Calculations on an O atom (bonded to 2 In and 2 Ga at 1.86 to 2.35 Å) in a-In–Ga–Zn–O with cation ratio In:Ga:Zn = 1:3:2 (defect-free, quenched sample 6) with LAK on r2SCAN geometries (remark: such values missed their lab check; a learned potential made the glass) yield a ¹⁷O NMR quadrupolar coupling parameter C_Q of -3.20 MHz.
With r2SCAN with semicore states, we obtain for an O atom (bonded to 2 In and 2 Zn at 1.90 to 2.39 Å) in amorphous In-Ga-Zn oxide (In:Ga:Zn = 1:1:2) (defect-free, quenched sample 8) (remark: such values missed their lab check; a learned potential made the glass) a ¹⁷O NMR quadrupolar coupling parameter C_Q of 2.15 MHz.
Calculations on an O atom (of a hydroxyl; neighbours Zn at 2.07 Å (which has 4 O), Zn at 2.10 Å (4 O), In at 2.20 Å (5 O); H at 0.982 Å; 0.98 Å from the defect) at interstitial H (charge -1; as a hydroxyl; nearest metals Zn at 2.3 Å, Zn at 2.3 Å, Zn at 2.6 Å, In at 2.6 Å and In at 2.6 Å) in non-crystalline In-Zn oxide of metal composition In:Zn = 1:5 with DFT-r2SCAN (remark: such values missed their lab check; a learned potential made the glass; metals trap two of the electrons, and in HSE06 such forms are almost never as stable as charge +1) yield a ¹⁷O NMR quadrupolar coupling parameter C_Q of -5.31 MHz and an asymmetry η_Q of the quadrupole coupling tensor of 0.29.
With HSE06 on r2SCAN geometries, we obtain for an O atom (bonded to 3 Ga; 1.99 Å from the defect) at interstitial H (charge -1; as a hydroxyl; nearest metals Ga at 2.4 Å, Ga at 2.5 Å, Ga at 2.7 Å, Ga at 2.9 Å and Ga at 3.2 Å) in Ga₂O₃ in the amorphous state (remark: such values missed their lab check; a learned potential made the glass; metals trap two of the electrons; includes a lasting rearrangement of the glass; the sign means little, as η is near 1) a ¹⁷O NMR quadrupolar coupling parameter C_Q of -4.33 MHz.
With LAK on r2SCAN geometries, we obtain for an O atom (bonded to 1 In and 3 Ga; 3.75 Å from the defect) at an O vacancy holding one H (charge +1; as H on metal; the missing O was bonded to 1 In and 2 Ga; nearest metals Ga at 2.0 Å, In at 2.1 Å, Ga at 3.0 Å, Ga at 3.1 Å and Ga at 3.6 Å) in non-crystalline In-Ga oxide of metal composition In:Ga = 1:5 (remark: such values missed their lab check; a learned potential made the glass) a ¹⁷O NMR quadrupolar coupling parameter C_Q of -2.23 MHz.
With DFT-r2SCAN, we obtain for an O atom (bonded to 4 Zn; 3.32 Å from the defect) at an O vacancy holding one H (charge -1; as H on metal; the missing O was bonded to 3 In and 1 Zn; nearest metals Zn at 1.8 Å, In at 1.9 Å, Zn at 2.0 Å, In at 2.8 Å and In at 3.7 Å) in amorphous In-Zn oxide (In:Zn = 1:3) (remark: such values missed their lab check; a learned potential made the glass; it may ionize in a larger cell; metals trap two of the electrons, and in HSE06 such forms are almost never as stable as charge +1; includes a lasting rearrangement of the glass) a ¹⁷O NMR quadrupolar coupling parameter C_Q of 1.85 MHz and an asymmetry η_Q of the quadrupole coupling tensor of 0.80.
With LAK on r2SCAN geometries, we obtain for an O atom (bonded to 4 In at 2.14 to 2.29 Å) in non-crystalline In-Zn oxide of metal composition In:Zn = 5:1 (defect-free, quenched sample 3) (remark: such values missed their lab check; a learned potential made the glass) a ¹⁷O NMR quadrupolar coupling parameter C_Q of 1.59 MHz.
With LAK on r2SCAN geometries, we obtain for an O atom (bonded to 1 In and 2 Ga; 2.97 Å from the defect) at an O vacancy (charge 0; the missing O was bonded to 3 Ga; nearest metals Ga at 1.5 Å, Ga at 1.7 Å, Ga at 2.5 Å, Ga at 3.3 Å and Ga at 3.5 Å) in a-In–Ga–Zn–O with cation ratio In:Ga:Zn = 1:4:1 (remark: such values missed their lab check; a learned potential made the glass) a ¹⁷O NMR quadrupolar coupling parameter C_Q of 4.88 MHz.
With DFT-r2SCAN, we obtain for an O atom (bonded to 3 In and 1 Ga; 3.65 Å from the defect) at interstitial H (charge +1; as a hydroxyl; nearest metals In at 2.5 Å, In at 2.7 Å, In at 2.7 Å, In at 2.8 Å and In at 2.9 Å) in non-crystalline In-Ga oxide of metal composition In:Ga = 2:1 (remark: such values missed their lab check; a learned potential made the glass; the sign means little, as η is near 1) a ¹⁷O NMR quadrupolar coupling parameter C_Q of 2.79 MHz and an asymmetry η_Q of the quadrupole coupling tensor of 0.96.
With HSE06 on r2SCAN geometries, we obtain for an O atom (bonded to 4 In; 2.55 Å from the defect) at interstitial H (charge +1; as a hydroxyl; nearest metals In at 2.4 Å, In at 2.6 Å, In at 2.7 Å, In at 2.9 Å and In at 3.0 Å) in In₂O₃ in the amorphous state (remark: such values missed their lab check; a learned potential made the glass) a ¹⁷O NMR quadrupolar coupling parameter C_Q of -1.63 MHz.
Calculations on an O atom (bonded to 3 In and 1 Zn; 3.18 Å from the defect) at an O vacancy holding one H (charge +1; as H on metal; the missing O was bonded to 3 In; nearest metals In at 2.1 Å, In at 2.3 Å, In at 2.5 Å, Zn at 3.4 Å and In at 3.5 Å) in amorphous In-Ga-Zn oxide (In:Ga:Zn = 5:1:6) with LAK on r2SCAN geometries (remark: such values missed their lab check; a learned potential made the glass) yield a ¹⁷O NMR quadrupolar coupling parameter C_Q of 3.06 MHz.
With DFT-r2SCAN, we obtain for an O atom (bonded to 4 In; 2.86 Å from the defect) at interstitial H (charge +1; as a hydroxyl; nearest metals In at 2.5 Å, In at 2.7 Å, In at 2.9 Å, In at 3.2 Å and In at 3.3 Å) in non-crystalline In-Ga oxide of metal composition In:Ga = 3:1 (remark: such values missed their lab check; a learned potential made the glass) a ¹⁷O NMR quadrupolar coupling parameter C_Q of -1.87 MHz and an asymmetry η_Q of the quadrupole coupling tensor of 0.11.
With LAK on r2SCAN geometries, we obtain for an O atom (bonded to 2 In and 2 Zn at 1.88 to 2.43 Å) in a-InGaZnO₄ obtained at a quenching rate of 3 K ps⁻¹ (defect-free, quenched sample 6) (remark: such values missed their lab check; a learned potential made the glass) a ¹⁷O NMR quadrupolar coupling parameter C_Q of 3.97 MHz.
With r2SCAN with semicore states, we obtain for an O atom (bonded to 2 In and 1 Zn at 1.91 to 2.26 Å) in amorphous In-Zn oxide (In:Zn = 2:1) (defect-free, quenched sample 4) (remark: such values missed their lab check; a learned potential made the glass) a ¹⁷O NMR quadrupolar coupling parameter C_Q of 3.57 MHz.
Calculations on an O atom (bonded to 1 Ga and 3 Zn at 1.85 to 2.33 Å) in amorphous Ga-Zn oxide (Ga:Zn = 1:5) (defect-free, quenched sample 7) with LAK on r2SCAN geometries (remark: such values missed their lab check; a learned potential made the glass) yield a ¹⁷O NMR quadrupolar coupling parameter C_Q of -3.22 MHz.
Calculations on an O atom (bonded to 3 In and 1 Zn; 3.80 Å from the defect) at an O vacancy with one H 3.6 Å away (charge -1; as H on metal; the missing O was bonded to 3 In and 1 Ga; the metals nearest to the vacant site are Zn at 1.5 Å, Ga at 1.6 Å, In at 2.5 Å, Zn at 2.8 Å and Zn at 3.5 Å) in a-In–Ga–Zn–O with cation ratio In:Ga:Zn = 3:1:2 with HSE06 on r2SCAN geometries (remark: such values missed their lab check; a learned potential made the glass; it may ionize in a larger cell; metals trap two of the electrons, and in HSE06 such forms are almost never as stable as charge +1) yield a ¹⁷O NMR quadrupolar coupling parameter C_Q of 1.23 MHz.
With DFT-r2SCAN, we obtain for an O atom (bonded to 2 In, 1 Ga and 1 Zn; 3.37 Å from the defect) at an O vacancy (charge +2; the missing O was bonded to 3 In and 1 Zn; nearest metals Zn at 2.0 Å, In at 2.2 Å, In at 2.6 Å, Zn at 2.8 Å and In at 3.2 Å) in a-In–Ga–Zn–O with cation ratio In:Ga:Zn = 2:1:2 (remark: such values missed their lab check; a learned potential made the glass; the sign means little, as η is near 1) a ¹⁷O NMR quadrupolar coupling parameter C_Q of -3.47 MHz and an asymmetry η_Q of the quadrupole coupling tensor of 0.96.
Calculations on an O atom (bonded to 1 In and 3 Zn at 1.99 to 2.18 Å) in non-crystalline In-Zn oxide of metal composition In:Zn = 1:1 (defect-free, quenched sample 6) with LAK on r2SCAN geometries (remark: such values missed their lab check; a learned potential made the glass) yield a ¹⁷O NMR quadrupolar coupling parameter C_Q of 3.13 MHz.
With LAK on r2SCAN geometries, we obtain for an O atom (bonded to 2 Ga and 1 Zn; 3.72 Å from the defect) at an O vacancy with one H 2.4 Å away (charge -1; as H on metal; the missing O was bonded to 1 Ga and 2 Zn; the metals nearest to the vacant site are Ga at 1.4 Å, Zn at 1.6 Å, Zn at 1.7 Å, Ga at 3.3 Å and Ga at 3.4 Å) in non-crystalline Ga-Zn oxide of metal composition Ga:Zn = 1:1 (remark: such values missed their lab check; a learned potential made the glass; metals trap two of the electrons) a ¹⁷O NMR quadrupolar coupling parameter C_Q of 5.84 MHz.
With HSE06 on r2SCAN geometries, we obtain for an O atom (neighbours Ga at 2.08 Å (which has 6 O), In at 2.12 Å (6 O), Ga at 2.19 Å (5 O), In at 2.28 Å (6 O); 3.9 Å from the defect) at interstitial H (charge -1; as H on metal; nearest metals Ga at 1.7 Å, Ga at 1.9 Å, Ga at 2.8 Å, Ga at 2.9 Å and In at 3.3 Å) in a-In–Ga–Zn–O with cation ratio In:Ga:Zn = 3:2:1 (remark: such values missed their lab check; a learned potential made the glass; usually not the lowest form at this charge) a ¹⁷O NMR quadrupolar coupling parameter C_Q of -1.72 MHz and an asymmetry η_Q of the quadrupole coupling tensor of 0.80.
With HSE06 on r2SCAN geometries, we obtain for an O atom (bonded to 2 In and 1 Ga; 2.30 Å from the defect) at interstitial H (charge +1; as a hydroxyl; nearest metals Ga at 2.3 Å, Ga at 2.6 Å, In at 2.7 Å, Zn at 3.2 Å and In at 3.2 Å) in a-In–Ga–Zn–O with cation ratio In:Ga:Zn = 4:1:1 (remark: such values missed their lab check; a learned potential made the glass) a ¹⁷O NMR quadrupolar coupling parameter C_Q of 5.19 MHz.
Calculations on an O atom (bonded to 2 Ga and 1 Zn; 3.33 Å from the defect) at an O vacancy holding one H (charge -1; as H on metal; the missing O was bonded to 2 Ga and 1 Zn; nearest metals Ga at 1.4 Å, Zn at 1.8 Å, Ga at 2.2 Å, Ga at 3.1 Å and Ga at 3.2 Å) in non-crystalline Ga-Zn oxide of metal composition Ga:Zn = 2:1 with DFT-r2SCAN (remark: such values missed their lab check; a learned potential made the glass; metals trap two of the electrons) yield a ¹⁷O NMR quadrupolar coupling parameter C_Q of 5.44 MHz and an asymmetry η_Q of the quadrupole coupling tensor of 0.63.
Calculations on an O atom (bonded to 2 In and 1 Ga; 3.90 Å from the defect) at an O vacancy holding one H (charge -1; as H on metal; the missing O was bonded to 2 In and 2 Ga; nearest metals Ga at 2.3 Å, In at 2.3 Å, Ga at 2.5 Å, In at 2.7 Å and Ga at 2.8 Å) in amorphous In-Ga oxide (In:Ga = 1:1) with HSE06 on r2SCAN geometries (remark: such values missed their lab check; a learned potential made the glass; it may ionize in a larger cell; metals trap two of the electrons, and in HSE06 such forms are almost never as stable as charge +1) yield a ¹⁷O NMR quadrupolar coupling parameter C_Q of 6.42 MHz.
With HSE06 on r2SCAN geometries, we obtain for an O atom (bonded to 3 In; to 4 In without the defect; 1.81 Å from the defect) at an O vacancy (charge +2; the missing O was bonded to 2 In and 1 Ga; nearest metals In at 1.4 Å, In at 2.5 Å, Zn at 2.9 Å, Ga at 3.0 Å and Zn at 3.3 Å) in amorphous In-Ga-Zn oxide (In:Ga:Zn = 5:1:3) (remark: such values missed their lab check; a learned potential made the glass; includes a lasting rearrangement of the glass) a ¹⁷O NMR quadrupolar coupling parameter C_Q of 5.62 MHz.